Relaxed structures from a DFT study of Ti substituting for Al at the coincidence interface of NiAl(110) with Ta-terminated WC-type TaN(0001)

They can include metastable forms and reference structures, such as a clean host or a free molecule. Learned potentials proposed many of the starting structures, and made any amorphous part.

A periodic cell (Al77N60Ni78Ta80Ti), relaxed in r2SCAN with the first 66 atoms held:
296
Lattice="-8.5906 8.0993 0 -5.7271 -12.149 0 -0.0582 0.4346 23.472" pbc="T T T"
Ni -6.718 -8.091 0.208
Ni -8.602 -3.862 0.227
Ni -9.191 -7.837 0.317
Ni -6.102 -4.305 0.259
Ni -3.56 -4.176 0.258
Ni -12.082 -3.805 0.308
Ni -11.728 -0.152 0.332
Ni -0.564 -0.095 0.284
Ni -8.913 0.208 0.302
Ni -9.167 4.173 0.252
Ni -5.968 4.305 0.345
Al -4.942 -9.923 0.364
Al -4.818 -6.424 0.356
Al -10.448 -5.653 0.384
Al -2.179 -2.166 0.442
Al -10.343 -2.115 0.378
Al -7.555 -1.764 0.414
Al -1.997 1.885 0.4
Al -10.459 2.085 0.374
Al -7.443 2.376 0.408
Al -7.668 6.096 0.378
Al -4.993 -2.033 0.492
Ni -3.462 -0.178 0.512
Ni -6.156 0.343 0.475
Al -4.598 2.141 0.517
Al -7.687 -6.005 0.758
N -4.347 -6.405 20.047
N -5.057 -9.253 20.054
N -7.192 -7.238 20.104
N -9.377 -5.212 20.108
N -6.496 -4.389 20.088
N -3.619 -3.574 20.053
N -11.529 -3.186 20.069
N -8.662 -2.391 20.101
N -5.774 -1.571 20.094
N -2.891 -0.736 20.09
N -10.801 -0.348 20.075
N -7.946 0.446 20.101
N -5.075 1.257 20.11
N -2.199 2.089 20.079
N -10.095 2.502 20.054
N -7.24 3.281 20.074
N -4.354 4.089 20.077
N -9.35 5.323 20.077
N -6.504 6.116 20.08
N -8.64 8.171 20.066
Ta -6.258 -10.439 21.516
Ta -8.389 -8.433 21.543
Ta -5.473 -7.631 21.539
Ta -10.57 -6.49 21.504
Ta -4.807 -4.744 21.475
Ta -12.706 -4.4 21.525
Ta -6.971 -2.798 21.55
Ta -4.045 -1.955 21.532
Ta -12.017 -1.556 21.528
Ta -1.183 -1.141 21.531
Ta -9.159 -0.771 21.541
Ta -11.3 1.288 21.519
Ta -8.502 2.066 21.524
Ta -5.632 2.887 21.543
Ta -10.563 4.123 21.522
Ta -7.689 4.861 21.549
Ta -7.681 -5.612 21.599
Ta -9.924 -3.611 21.555
Ta -6.274 0.002 21.598
Ta -3.388 0.92 21.597
Ni -3.386 -6.094 2.349
Ni -11.933 -1.966 2.339
Ni -6.307 -10.102 2.405
Al -4.822 -8.11 2.391
Ni -11.89 -5.932 2.376
Al -13.413 -3.983 2.355
Al -4.814 -4.041 2.414
Al -1.973 -4.033 2.374
Al -10.45 -3.916 2.401
Ni -8.97 -1.919 2.431
Al -1.961 -0.003 2.427
Al -10.439 0.063 2.374
Ni -9.022 2.132 2.376
Al -7.609 4.186 2.377
Ni -9.128 6.12 2.38
Al -7.706 -8.062 2.472
Ni -6.17 -6.063 2.54
Al -7.591 -3.958 2.47
Ni -3.463 -2.001 2.511
Ni -6.23 -1.922 2.544
Al -7.609 0.14 2.452
Al -4.81 0.078 2.518
Ni -3.344 2.061 2.525
Ni -6.155 2.151 2.492
Al -4.76 4.16 2.453
Ni -9.136 -5.981 2.579
Al -4.794 -10.046 4.388
Ni -11.947 -3.939 4.379
Ni -3.372 -3.949 4.425
Al -1.926 -1.958 4.446
Al -10.493 -1.941 4.409
Ni -11.922 0.066 4.384
Ni -0.501 0.06 4.411
Al -10.503 2.108 4.394
Ni -9.072 4.14 4.377
Ni -6.203 4.122 4.447
Al -7.637 6.16 4.401
Al -7.658 -10.051 4.479
Ni -9.108 -8.006 4.517
Ni -6.231 -8.019 4.454
Al -10.547 -5.978 4.516
Al -7.66 -5.996 4.522
Al -4.757 -6.007 4.468
Ni -9.072 -3.975 4.479
Ni -6.223 -3.999 4.497
Al -7.652 -1.945 4.523
Al -4.821 -1.945 4.54
Ni -9.06 0.089 4.458
Ni -6.232 0.097 4.541
Ni -3.372 0.06 4.511
Al -7.646 2.122 4.472
Al -4.787 2.106 4.53
Ni -6.216 -9.999 6.428
Al -4.766 -7.992 6.429
Ni -3.338 -5.943 6.435
Al -13.388 -3.946 6.401
Ni -11.943 -1.936 6.406
Al -10.515 0.093 6.428
Al -7.62 4.124 6.439
Al -10.495 4.15 6.426
Ni -9.046 6.161 6.442
Al -7.658 -7.986 6.507
Ni -11.977 -5.964 6.506
Ni -6.214 -5.982 6.515
Al -10.536 -3.969 6.471
Al -7.663 -3.956 6.543
Al -4.814 -3.937 6.479
Ni -9.113 -1.948 6.509
Ni -3.336 -1.931 6.499
Al -7.676 0.084 6.543
Al -1.916 0.1 6.455
Ni -9.099 2.12 6.473
Ni -3.347 2.132 6.516
Al -4.81 4.136 6.548
Ni -9.108 -5.984 6.57
Ni -6.251 -1.915 6.575
Al -4.782 0.091 6.559
Ni -6.223 2.081 6.554
Ni -12.049 -3.979 8.43
Ni -3.382 -3.897 8.397
Al -13.398 -1.902 8.428
Ni -11.933 0.068 8.419
Ni -0.493 0.136 8.4
Ni -9.008 4.11 8.388
Al -7.612 -9.951 8.517
Ni -6.161 -7.922 8.472
Al -4.761 -5.9 8.495
Al -10.563 -1.994 8.508
Al -4.743 -1.863 8.55
Al -1.845 -1.889 8.481
Ni -9.184 0.051 8.529
Ni -3.251 0.129 8.535
Al -10.566 2.101 8.479
Al -7.667 6.123 8.532
Ni -9.061 -7.97 8.576
Al -10.589 -6.032 8.569
Al -7.636 -5.913 8.576
Ni -9.154 -3.979 8.553
Ni -6.197 -3.873 8.59
Al -7.712 -1.934 8.587
Ni -6.234 0.083 8.613
Al -7.705 2.039 8.553
Al -4.735 2.1 8.581
Ni -6.262 4.046 8.589
Al -10.484 4.192 10.193
Al -13.585 -3.988 10.442
Ni -12.062 -2.138 10.428
Ni -6.149 -9.733 10.478
Ti -4.585 -7.857 10.515
Al -10.789 -4.144 10.499
Al -1.84 0.291 10.541
Al -7.473 -7.712 10.551
Ni -5.977 -5.757 10.642
Ni -3.433 -5.697 10.598
Al -7.726 -4.014 10.571
Al -4.719 -3.584 10.57
Ni -6.382 -1.762 10.643
Al -10.566 -0.126 10.569
Al -4.646 -0.07 10.578
Al -7.83 0.222 10.59
Ni -6.033 1.896 10.619
Al -7.684 3.738 10.593
Al -4.764 4.123 10.58
Ni -9.236 -5.937 10.7
Ni -9.16 -2.097 10.666
Ni -2.889 -1.805 10.72
Ni -9.594 2.068 10.743
Ni -3.214 2.253 10.652
Ni -8.945 5.904 10.708
Ni -6.42 5.981 10.698
Ta -6.267 -10.52 12.825
Ta -11.965 -1.516 12.831
Ta -10.54 4.099 12.827
Ta -8.507 -8.468 12.909
Ta -5.657 -7.662 12.915
Ta -10.555 -6.41 12.907
Ta -7.69 -5.679 12.88
Ta -4.828 -4.896 12.912
Ta -12.625 -4.391 12.885
Ta -9.758 -3.577 12.896
Ta -6.963 -2.789 12.895
Ta -4.181 -1.999 12.874
Ta -1.24 -1.179 12.88
Ta -9.098 -0.729 12.919
Ta -6.274 0.057 12.9
Ta -3.422 0.849 12.89
Ta -11.251 1.278 12.876
Ta -8.324 2.085 12.883
Ta -5.564 2.904 12.911
Ta -7.662 4.971 12.952
N -5.066 -9.279 14.324
N -6.497 -4.422 14.348
N -3.643 -3.599 14.318
N -11.475 -3.171 14.337
N -2.929 -0.772 14.33
N -10.782 -0.344 14.344
N -2.218 2.063 14.336
N -10.049 2.48 14.321
N -9.354 5.329 14.339
N -8.634 8.148 14.329
N -7.249 -7.247 14.375
N -4.349 -6.448 14.352
N -9.343 -5.212 14.356
N -8.629 -2.366 14.361
N -5.793 -1.573 14.358
N -7.909 0.463 14.374
N -5.066 1.268 14.356
N -7.204 3.312 14.382
N -4.364 4.115 14.38
N -6.477 6.142 14.371
Ta -6.258 -10.48 15.749
Ta -10.552 4.105 15.741
Ta -8.411 -8.458 15.781
Ta -5.546 -7.65 15.768
Ta -10.551 -6.418 15.788
Ta -7.692 -5.616 15.781
Ta -4.826 -4.811 15.766
Ta -12.696 -4.39 15.764
Ta -9.831 -3.584 15.774
Ta -6.971 -2.785 15.78
Ta -4.111 -1.975 15.763
Ta -11.982 -1.565 15.751
Ta -1.249 -1.158 15.76
Ta -9.116 -0.751 15.781
Ta -6.256 0.054 15.785
Ta -3.396 0.858 15.773
Ta -11.265 1.27 15.759
Ta -8.403 2.086 15.775
Ta -5.543 2.89 15.789
Ta -7.69 4.921 15.787
N -5.063 -9.263 17.2
N -7.216 -7.235 17.222
N -4.349 -6.429 17.201
N -9.356 -5.209 17.227
N -6.502 -4.405 17.22
N -3.629 -3.587 17.199
N -11.505 -3.182 17.208
N -8.642 -2.376 17.224
N -5.779 -1.567 17.223
N -2.917 -0.753 17.213
N -10.791 -0.351 17.208
N -7.926 0.457 17.225
N -5.063 1.264 17.229
N -2.202 2.075 17.213
N -10.077 2.489 17.199
N -7.214 3.291 17.226
N -4.351 4.098 17.227
N -9.364 5.322 17.206
N -6.496 6.134 17.219
N -8.643 8.157 17.201
Ta -6.258 -10.468 18.643
Ta -5.543 -7.632 18.648
Ta -4.828 -4.798 18.637
Ta -12.703 -4.399 18.648
Ta -11.987 -1.562 18.645
Ta -11.272 1.275 18.641
Ta -10.553 4.114 18.637
Ta -8.407 -8.449 18.664
Ta -10.555 -6.429 18.66
Ta -7.692 -5.615 18.683
Ta -9.841 -3.593 18.666
Ta -6.979 -2.78 18.668
Ta -4.108 -1.96 18.656
Ta -1.245 -1.151 18.652
Ta -9.125 -0.76 18.664
Ta -6.259 0.05 18.68
Ta -3.395 0.867 18.673
Ta -8.412 2.075 18.657
Ta -5.546 2.879 18.671
Ta -7.694 4.915 18.659

A periodic cell (Al77N60Ni78Ta80Ti), relaxed in r2SCAN with the first 66 atoms held:
296
Lattice="-8.5906 8.0993 0 -5.7271 -12.149 0 -0.0582 0.4346 23.472" pbc="T T T"
Ni -6.718 -8.091 0.208
Ni -8.602 -3.862 0.227
Ni -9.191 -7.837 0.317
Ni -6.102 -4.305 0.259
Ni -3.56 -4.176 0.258
Ni -12.082 -3.805 0.308
Ni -11.728 -0.152 0.332
Ni -0.564 -0.095 0.284
Ni -8.913 0.208 0.302
Ni -9.167 4.173 0.252
Ni -5.968 4.305 0.345
Al -4.942 -9.923 0.364
Al -4.818 -6.424 0.356
Al -10.448 -5.653 0.384
Al -2.179 -2.166 0.442
Al -10.343 -2.115 0.378
Al -7.555 -1.764 0.414
Al -1.997 1.885 0.4
Al -10.459 2.085 0.374
Al -7.443 2.376 0.408
Al -7.668 6.096 0.378
Al -4.993 -2.033 0.492
Ni -3.462 -0.178 0.512
Ni -6.156 0.343 0.475
Al -4.598 2.141 0.517
Al -7.687 -6.005 0.758
N -4.347 -6.405 20.047
N -5.057 -9.253 20.054
N -7.192 -7.238 20.104
N -9.377 -5.212 20.108
N -6.496 -4.389 20.088
N -3.619 -3.574 20.053
N -11.529 -3.186 20.069
N -8.662 -2.391 20.101
N -5.774 -1.571 20.094
N -2.891 -0.736 20.09
N -10.801 -0.348 20.075
N -7.946 0.446 20.101
N -5.075 1.257 20.11
N -2.199 2.089 20.079
N -10.095 2.502 20.054
N -7.24 3.281 20.074
N -4.354 4.089 20.077
N -9.35 5.323 20.077
N -6.504 6.116 20.08
N -8.64 8.171 20.066
Ta -6.258 -10.439 21.516
Ta -8.389 -8.433 21.543
Ta -5.473 -7.631 21.539
Ta -10.57 -6.49 21.504
Ta -4.807 -4.744 21.475
Ta -12.706 -4.4 21.525
Ta -6.971 -2.798 21.55
Ta -4.045 -1.955 21.532
Ta -12.017 -1.556 21.528
Ta -1.183 -1.141 21.531
Ta -9.159 -0.771 21.541
Ta -11.3 1.288 21.519
Ta -8.502 2.066 21.524
Ta -5.632 2.887 21.543
Ta -10.563 4.123 21.522
Ta -7.689 4.861 21.549
Ta -7.681 -5.612 21.599
Ta -9.924 -3.611 21.555
Ta -6.274 0.002 21.598
Ta -3.388 0.92 21.597
Ni -3.384 -6.101 2.346
Ni -11.93 -1.971 2.341
Ni -6.306 -10.112 2.407
Al -4.823 -8.117 2.391
Ni -11.889 -5.94 2.375
Al -4.814 -4.052 2.412
Al -13.412 -3.991 2.356
Al -1.971 -4.041 2.373
Al -10.451 -3.924 2.403
Ni -8.969 -1.928 2.432
Al -1.961 -0.011 2.427
Al -10.437 0.056 2.373
Al -7.608 0.131 2.449
Ni -9.019 2.123 2.376
Al -7.608 4.179 2.376
Ni -9.127 6.113 2.382
Al -7.707 -8.073 2.469
Ni -6.173 -6.073 2.54
Al -7.593 -3.969 2.47
Ni -3.464 -2.011 2.511
Ni -6.232 -1.934 2.541
Al -4.812 0.067 2.517
Ni -3.345 2.05 2.526
Ni -6.156 2.143 2.494
Al -4.763 4.151 2.455
Ni -9.14 -5.993 2.577
Ni -11.949 -3.959 4.375
Ni -3.372 -3.968 4.423
Al -13.382 -1.964 4.389
Al -10.491 -1.961 4.42
Al -1.927 -1.975 4.446
Ni -11.918 0.046 4.377
Ni -0.499 0.044 4.415
Al -10.503 2.089 4.396
Ni -9.071 4.123 4.373
Al -7.638 6.142 4.405
Al -7.657 -10.069 4.481
Ni -9.111 -8.028 4.516
Ni -6.23 -8.037 4.453
Al -10.547 -5.996 4.522
Al -7.662 -6.019 4.52
Al -4.754 -6.03 4.461
Ni -9.067 -3.996 4.476
Ni -6.225 -4.023 4.492
Al -7.648 -1.965 4.522
Al -4.822 -1.964 4.535
Ni -3.374 0.043 4.507
Ni -9.055 0.074 4.453
Ni -6.234 0.08 4.538
Al -7.646 2.107 4.472
Al -4.788 2.088 4.529
Ni -6.205 4.104 4.452
Ni -6.211 -10.029 6.428
Al -4.756 -8.026 6.421
Ni -3.347 -5.966 6.436
Al -13.385 -3.978 6.409
Ni -11.935 -1.968 6.43
Al -10.511 0.071 6.432
Al -10.496 4.123 6.42
Al -7.629 4.099 6.449
Ni -9.057 6.136 6.445
Al -7.653 -8.021 6.505
Ni -11.985 -6.005 6.511
Ni -6.209 -6.016 6.514
Al -10.533 -4.01 6.475
Al -7.667 -3.984 6.548
Al -4.818 -3.963 6.465
Ni -9.108 -1.973 6.518
Ni -3.338 -1.957 6.496
Al -7.675 0.057 6.547
Al -1.919 0.076 6.455
Ni -9.09 2.101 6.469
Ni -3.355 2.104 6.514
Al -4.811 4.111 6.55
Ni -9.096 -6.023 6.571
Ni -6.243 -1.946 6.572
Al -4.785 0.064 6.557
Ni -6.221 2.059 6.555
Ni -3.4 -3.939 8.376
Al -13.393 -1.946 8.443
Ni -11.923 0.06 8.415
Ni -0.507 0.1 8.408
Ni -9.038 4.075 8.404
Al -7.616 -9.987 8.507
Ni -6.151 -7.968 8.456
Al -4.757 -5.956 8.499
Ni -12.058 -4.032 8.452
Ti -10.56 -2.032 8.548
Al -1.862 -1.928 8.484
Ni -9.18 0.028 8.543
Ni -3.257 0.098 8.527
Al -7.701 2.023 8.55
Al -10.561 2.074 8.473
Al -7.684 6.074 8.536
Ni -9.05 -8.001 8.573
Al -10.583 -6.069 8.569
Al -7.622 -5.955 8.575
Ni -9.141 -4.019 8.575
Ni -6.171 -3.927 8.576
Al -7.684 -1.963 8.594
Al -4.746 -1.889 8.559
Ni -6.228 0.071 8.615
Al -4.73 2.08 8.581
Ni -6.268 4.016 8.6
Al -10.557 4.13 10.197
Al -4.611 -7.982 10.438
Ni -6.162 -9.789 10.469
Al -7.453 -7.773 10.54
Al -10.787 -4.242 10.523
Al -13.611 -4.068 10.45
Ni -12.071 -2.248 10.5
Al -1.857 0.267 10.54
Ni -6.003 -5.822 10.597
Ni -3.491 -5.793 10.636
Al -7.68 -4.013 10.577
Al -4.737 -3.623 10.568
Al -10.611 -0.107 10.571
Al -4.646 -0.072 10.578
Al -7.824 0.215 10.591
Ni -6.025 1.896 10.619
Al -7.706 3.715 10.597
Al -4.752 4.124 10.579
Ni -9.136 -5.974 10.697
Ni -9.166 -2.11 10.672
Ni -6.366 -1.767 10.654
Ni -2.917 -1.834 10.71
Ni -3.207 2.247 10.655
Ni -9.004 5.843 10.698
Ni -6.472 5.936 10.703
Ni -9.604 2.055 10.756
Ta -6.269 -10.53 12.824
Ta -11.973 -1.5 12.843
Ta -10.548 4.11 12.827
Ta -8.495 -8.457 12.905
Ta -5.621 -7.639 12.883
Ta -10.552 -6.404 12.895
Ta -7.676 -5.666 12.884
Ta -4.841 -4.869 12.925
Ta -12.632 -4.385 12.894
Ta -9.768 -3.558 12.895
Ta -6.972 -2.779 12.91
Ta -4.186 -1.992 12.872
Ta -1.241 -1.181 12.881
Ta -9.11 -0.718 12.915
Ta -6.273 0.064 12.9
Ta -3.421 0.855 12.891
Ta -11.249 1.287 12.886
Ta -8.326 2.088 12.886
Ta -5.566 2.911 12.908
Ta -7.666 4.972 12.951
N -5.069 -9.27 14.32
N -9.342 -5.202 14.348
N -3.647 -3.591 14.322
N -11.478 -3.162 14.337
N -2.93 -0.768 14.331
N -2.216 2.069 14.332
N -10.051 2.483 14.322
N -9.355 5.33 14.34
N -8.635 8.15 14.331
N -7.232 -7.247 14.36
N -4.35 -6.438 14.353
N -6.501 -4.413 14.356
N -8.634 -2.358 14.364
N -5.794 -1.566 14.361
N -10.782 -0.338 14.352
N -7.912 0.465 14.374
N -5.065 1.274 14.356
N -7.204 3.315 14.381
N -4.361 4.123 14.373
N -6.477 6.145 14.368
Ta -6.257 -10.476 15.748
Ta -10.553 4.108 15.742
Ta -8.409 -8.453 15.777
Ta -5.545 -7.647 15.762
Ta -10.549 -6.414 15.783
Ta -7.692 -5.614 15.78
Ta -4.827 -4.806 15.77
Ta -12.696 -4.387 15.765
Ta -9.833 -3.58 15.775
Ta -6.973 -2.78 15.785
Ta -4.112 -1.97 15.765
Ta -11.983 -1.559 15.754
Ta -1.25 -1.156 15.761
Ta -9.118 -0.747 15.783
Ta -6.256 0.058 15.786
Ta -3.396 0.863 15.773
Ta -11.267 1.275 15.762
Ta -8.403 2.089 15.776
Ta -5.542 2.895 15.787
Ta -7.689 4.924 15.787
N -5.065 -9.259 17.198
N -7.215 -7.233 17.22
N -4.35 -6.426 17.202
N -9.356 -5.207 17.225
N -6.503 -4.402 17.221
N -3.629 -3.583 17.2
N -11.506 -3.18 17.209
N -8.644 -2.374 17.226
N -5.78 -1.563 17.224
N -2.916 -0.75 17.213
N -10.792 -0.348 17.21
N -7.926 0.46 17.226
N -5.063 1.267 17.229
N -2.201 2.078 17.212
N -10.077 2.492 17.201
N -7.213 3.294 17.225
N -4.35 4.101 17.224
N -9.364 5.324 17.206
N -6.495 6.136 17.218
N -8.643 8.16 17.201
Ta -6.258 -10.467 18.642
Ta -5.543 -7.631 18.648
Ta -4.828 -4.796 18.638
Ta -12.703 -4.398 18.649
Ta -11.988 -1.56 18.645
Ta -11.272 1.277 18.642
Ta -10.553 4.116 18.637
Ta -8.406 -8.448 18.663
Ta -10.555 -6.427 18.659
Ta -7.692 -5.614 18.682
Ta -9.841 -3.591 18.666
Ta -6.979 -2.778 18.67
Ta -4.108 -1.958 18.657
Ta -1.245 -1.15 18.652
Ta -9.126 -0.758 18.665
Ta -6.259 0.052 18.68
Ta -3.394 0.868 18.673
Ta -8.412 2.077 18.657
Ta -5.546 2.881 18.67
Ta -7.694 4.916 18.659

A periodic cell (Al77N60Ni78Ta80Ti), relaxed in r2SCAN with the first 66 atoms held:
296
Lattice="-8.5906 8.0993 0 -5.7271 -12.149 0 -0.0582 0.4346 23.472" pbc="T T T"
Ni -6.718 -8.091 0.208
Ni -8.602 -3.862 0.227
Ni -9.191 -7.837 0.317
Ni -6.102 -4.305 0.259
Ni -3.56 -4.176 0.258
Ni -12.082 -3.805 0.308
Ni -11.728 -0.152 0.332
Ni -0.564 -0.095 0.284
Ni -8.913 0.208 0.302
Ni -9.167 4.173 0.252
Ni -5.968 4.305 0.345
Al -4.942 -9.923 0.364
Al -4.818 -6.424 0.356
Al -10.448 -5.653 0.384
Al -2.179 -2.166 0.442
Al -10.343 -2.115 0.378
Al -7.555 -1.764 0.414
Al -1.997 1.885 0.4
Al -10.459 2.085 0.374
Al -7.443 2.376 0.408
Al -7.668 6.096 0.378
Al -4.993 -2.033 0.492
Ni -3.462 -0.178 0.512
Ni -6.156 0.343 0.475
Al -4.598 2.141 0.517
Al -7.687 -6.005 0.758
N -4.347 -6.405 20.047
N -5.057 -9.253 20.054
N -7.192 -7.238 20.104
N -9.377 -5.212 20.108
N -6.496 -4.389 20.088
N -3.619 -3.574 20.053
N -11.529 -3.186 20.069
N -8.662 -2.391 20.101
N -5.774 -1.571 20.094
N -2.891 -0.736 20.09
N -10.801 -0.348 20.075
N -7.946 0.446 20.101
N -5.075 1.257 20.11
N -2.199 2.089 20.079
N -10.095 2.502 20.054
N -7.24 3.281 20.074
N -4.354 4.089 20.077
N -9.35 5.323 20.077
N -6.504 6.116 20.08
N -8.64 8.171 20.066
Ta -6.258 -10.439 21.516
Ta -8.389 -8.433 21.543
Ta -5.473 -7.631 21.539
Ta -10.57 -6.49 21.504
Ta -4.807 -4.744 21.475
Ta -12.706 -4.4 21.525
Ta -6.971 -2.798 21.55
Ta -4.045 -1.955 21.532
Ta -12.017 -1.556 21.528
Ta -1.183 -1.141 21.531
Ta -9.159 -0.771 21.541
Ta -11.3 1.288 21.519
Ta -8.502 2.066 21.524
Ta -5.632 2.887 21.543
Ta -10.563 4.123 21.522
Ta -7.689 4.861 21.549
Ta -7.681 -5.612 21.599
Ta -9.924 -3.611 21.555
Ta -6.274 0.002 21.598
Ta -3.388 0.92 21.597
Ni -11.927 -1.97 2.34
Ni -6.303 -10.108 2.411
Al -4.814 -8.114 2.393
Ni -3.378 -6.098 2.35
Ni -11.882 -5.936 2.377
Al -13.406 -3.987 2.355
Al -4.807 -4.046 2.412
Al -1.966 -4.036 2.373
Al -10.442 -3.919 2.399
Ni -8.961 -1.925 2.431
Al -1.956 -0.008 2.428
Al -10.432 0.057 2.371
Al -7.602 0.136 2.45
Ni -9.016 2.128 2.378
Al -7.6 4.183 2.376
Ni -9.121 6.115 2.379
Al -7.696 -8.064 2.476
Ni -6.162 -6.066 2.536
Al -7.582 -3.964 2.468
Ni -3.458 -2.006 2.511
Ni -6.223 -1.927 2.544
Al -4.804 0.075 2.517
Ni -6.146 2.147 2.493
Ni -3.334 2.059 2.529
Al -4.752 4.157 2.454
Ni -9.13 -5.983 2.579
Ni -3.363 -3.962 4.422
Ni -11.934 -3.95 4.377
Al -13.37 -1.956 4.39
Al -10.478 -1.953 4.408
Al -1.918 -1.966 4.448
Ni -0.488 0.048 4.409
Ni -11.904 0.051 4.385
Al -10.493 2.097 4.394
Ni -9.063 4.13 4.372
Ni -6.19 4.112 4.449
Al -7.627 6.149 4.4
Al -7.643 -10.059 4.496
Ni -9.098 -8.015 4.518
Ni -6.214 -8.026 4.454
Al -10.533 -5.988 4.518
Al -7.644 -6.01 4.526
Al -4.745 -6.022 4.466
Ni -9.054 -3.984 4.475
Ni -6.21 -4.01 4.492
Al -7.636 -1.955 4.521
Al -4.811 -1.955 4.539
Ni -3.365 0.049 4.51
Ni -9.047 0.079 4.454
Ni -6.22 0.091 4.538
Al -7.635 2.115 4.469
Al -4.774 2.097 4.534
Al -4.738 -8.013 6.431
Ni -3.321 -5.958 6.438
Al -13.368 -3.964 6.401
Ni -11.915 -1.957 6.407
Al -10.497 0.076 6.433
Al -10.482 4.137 6.418
Al -7.61 4.11 6.44
Ni -9.03 6.142 6.44
Ni -6.189 -10.018 6.458
Al -7.629 -7.996 6.513
Ni -11.96 -5.982 6.505
Ni -6.181 -5.995 6.519
Al -10.51 -3.987 6.468
Al -7.647 -3.979 6.543
Al -4.8 -3.952 6.472
Ni -9.087 -1.966 6.498
Ni -3.332 -1.951 6.501
Al -7.663 0.069 6.54
Al -1.904 0.082 6.456
Ni -9.084 2.106 6.464
Ni -6.22 2.069 6.55
Ni -3.327 2.113 6.545
Ni -9.094 -6.003 6.57
Ni -6.239 -1.935 6.579
Al -4.772 0.077 6.566
Al -4.793 4.115 6.556
Ni -12.007 -4.01 8.426
Ni -3.372 -3.915 8.391
Ni -11.886 0.07 8.434
Ni -0.469 0.107 8.391
Ni -9.011 4.1 8.386
Ni -6.094 -7.95 8.485
Al -4.725 -5.93 8.501
Al -10.523 -2.014 8.496
Al -13.325 -1.926 8.45
Al -1.836 -1.908 8.482
Ni -9.161 0.036 8.525
Ni -3.235 0.111 8.547
Al -10.534 2.095 8.472
Al -7.653 6.101 8.531
Ti -7.571 -9.965 8.573
Ni -9.042 -7.997 8.594
Al -10.572 -6.06 8.564
Al -7.609 -5.947 8.575
Ni -9.133 -4.014 8.561
Ni -6.168 -3.909 8.581
Al -7.697 -1.964 8.588
Al -4.738 -1.88 8.559
Ni -6.248 0.061 8.616
Al -7.695 2.03 8.552
Al -4.744 2.08 8.587
Ni -6.268 4.036 8.594
Al -10.491 4.155 10.197
Al -13.558 -3.991 10.422
Ni -6.04 -9.735 10.536
Al -4.553 -7.91 10.475
Al -10.757 -4.228 10.501
Ni -11.945 -2.212 10.462
Al -10.574 -0.124 10.549
Al -7.424 -7.749 10.557
Ni -5.968 -5.798 10.602
Ni -3.442 -5.741 10.611
Al -7.679 -4.024 10.575
Al -4.716 -3.61 10.571
Ni -6.38 -1.775 10.648
Al -4.653 -0.078 10.581
Al -7.828 0.204 10.59
Al -1.825 0.247 10.568
Ni -6.049 1.889 10.62
Al -7.696 3.732 10.594
Al -4.764 4.117 10.58
Ni -9.16 -5.973 10.695
Ni -9.159 -2.114 10.665
Ni -2.91 -1.846 10.709
Ni -3.211 2.244 10.664
Ni -8.965 5.904 10.703
Ni -6.446 5.956 10.7
Ni -9.588 2.042 10.751
Ta -6.303 -10.527 12.843
Ta -12.002 -1.503 12.827
Ta -10.556 4.106 12.826
Ta -8.504 -8.461 12.91
Ta -5.635 -7.648 12.896
Ta -10.557 -6.405 12.897
Ta -7.686 -5.671 12.882
Ta -4.848 -4.873 12.92
Ta -12.645 -4.394 12.881
Ta -9.782 -3.559 12.891
Ta -6.982 -2.78 12.905
Ta -4.194 -1.993 12.871
Ta -1.252 -1.189 12.89
Ta -9.12 -0.72 12.908
Ta -6.281 0.062 12.901
Ta -3.433 0.85 12.9
Ta -11.258 1.283 12.874
Ta -8.332 2.089 12.886
Ta -5.571 2.907 12.911
Ta -7.672 4.969 12.953
N -5.085 -9.273 14.323
N -9.35 -5.205 14.347
N -3.654 -3.594 14.319
N -11.489 -3.164 14.328
N -2.938 -0.77 14.334
N -10.795 -0.342 14.341
N -2.228 2.068 14.345
N -10.059 2.479 14.319
N -9.362 5.326 14.343
N -8.645 8.147 14.333
N -7.243 -7.248 14.364
N -4.358 -6.441 14.351
N -6.508 -4.414 14.352
N -8.643 -2.36 14.359
N -5.803 -1.569 14.36
N -7.919 0.464 14.371
N -5.072 1.271 14.361
N -7.211 3.314 14.382
N -4.366 4.12 14.375
N -6.483 6.145 14.366
Ta -11.99 -1.562 15.748
Ta -10.559 4.105 15.742
Ta -6.265 -10.478 15.754
Ta -8.416 -8.453 15.781
Ta -5.552 -7.648 15.764
Ta -10.556 -6.415 15.784
Ta -7.698 -5.614 15.78
Ta -4.833 -4.808 15.768
Ta -12.702 -4.388 15.762
Ta -9.84 -3.581 15.771
Ta -6.98 -2.782 15.782
Ta -4.119 -1.973 15.765
Ta -1.256 -1.159 15.764
Ta -9.126 -0.749 15.779
Ta -6.263 0.056 15.786
Ta -3.403 0.86 15.778
Ta -11.273 1.271 15.758
Ta -8.409 2.086 15.775
Ta -5.549 2.894 15.788
Ta -7.695 4.922 15.788
N -5.069 -9.26 17.199
N -7.219 -7.233 17.221
N -4.354 -6.427 17.201
N -9.36 -5.207 17.224
N -6.507 -4.403 17.22
N -3.634 -3.585 17.199
N -11.51 -3.18 17.206
N -8.649 -2.374 17.223
N -5.785 -1.565 17.223
N -2.921 -0.753 17.215
N -10.797 -0.349 17.206
N -7.931 0.458 17.224
N -5.068 1.266 17.23
N -2.206 2.077 17.215
N -10.082 2.49 17.199
N -7.217 3.293 17.225
N -4.355 4.101 17.225
N -9.368 5.322 17.207
N -6.5 6.135 17.217
N -8.646 8.158 17.202
Ta -6.26 -10.467 18.644
Ta -5.546 -7.631 18.648
Ta -4.83 -4.797 18.637
Ta -12.705 -4.398 18.648
Ta -11.99 -1.561 18.644
Ta -11.274 1.276 18.641
Ta -10.556 4.114 18.637
Ta -8.409 -8.448 18.664
Ta -10.557 -6.427 18.659
Ta -7.694 -5.614 18.682
Ta -9.843 -3.592 18.665
Ta -6.982 -2.779 18.669
Ta -4.11 -1.959 18.657
Ta -1.247 -1.151 18.653
Ta -9.128 -0.759 18.664
Ta -6.262 0.051 18.68
Ta -3.397 0.868 18.674
Ta -8.414 2.076 18.657
Ta -5.549 2.88 18.671
Ta -7.696 4.916 18.659
